DFT results

With r2SCAN molecular dynamics, we obtain for the recoil ejection of Hf from the surface of rearranged form of bare monoclinic HfO2(001), then modified (O replaced by 2 Br: 0.9 per nm²) (kick along the outward normal to the Hf atom, which has 5 Hf-O and 1 Hf-Br bonds to the surface and lies 1.92 Å below the highest atom, 1.06 nm² cell at 0 K, one trajectory after a recoil of 14.96 eV, the departing fragment being the kicked atoms with any ligands that hung on them, less any that have broken away) (remark: may be off, as the trajectory didn't conserve energy well) a kinetic energy of the departing fragment along the normal (at 14.42 fs) of 13.06 eV, a kinetic energy of the departing fragment along the normal (at 26.81 fs) of 11.01 eV, a kinetic energy of the departing fragment along the normal (at 43.08 fs) of 9.23 eV, a kinetic energy of the departing fragment along the normal (at 60.53 fs) of 8.03 eV, a kinetic energy of the departing fragment along the normal (at 78.53 fs) of 5.22 eV and a kinetic energy of the departing fragment along the normal (at 101.16 fs) of 3.18 eV.
Calculations on the reaction Ni(tmeda)Cl2* → Ni(CH3N(CH2)CH2CH2N(CH3)CH3)Cl2* + H* on Ni/Si-terminated NiSi(111) precovered with 5.2 Cl per nm² (1.54 nm² cell, tmeda: tetramethylethylenediamine) with harmonic transition-state theory on rev-vdW-DF2 (remark: this method missed its lab check on clean surfaces' barriers; the layer rearranges into a higher form than its reference, and a lower one may exist; the search may have missed a lower arrangement of the layer; may be too fast, as any rise to the separated fragments isn't counted) yield a log10 of the forward rate constant in s⁻¹ (200 °C) of -6.7, a log10 of the forward rate constant in s⁻¹ (300 °C) of -3.4, a log10 of the forward rate constant in s⁻¹ (400 °C) of -1.1 and a log10 of the reaction probability per collision from the gas (300 °C, if the layer doesn't block it) of -11.1.
With rev-vdW-DF2, we obtain for an ordered monolayer of the sulfonic acid C12H26O3S (R-SO3H → RSO3* + ½ H2, R = dodecyl) on Ag(111) (clean surface) (4.63 molecules per nm², 1 per cell) a number of gauche bonds in the tails of 0 per cell, a mean number of bonds to the surface of 3 per molecule and a mean bond length from the molecule's O to the surface's Ag of 2.31 Å.
Calculations on In_i near the a-HfO2/a-InGaZn4O7 interface (2.7 Å into the amorphous HfO2 from interface 1, bonded to 5 O at charge +3, bonded to 2 Hf + 3 O at charge +1) with hybrid DFT (HSE06) (remark: one site in one model; one charge is only metastable; not converged with the cell's size; this method missed its lab check; includes rebonding) yield a mass-weighted displacement ΔQ between the charge states (+3/+1) of 27.6 amu^½ Å.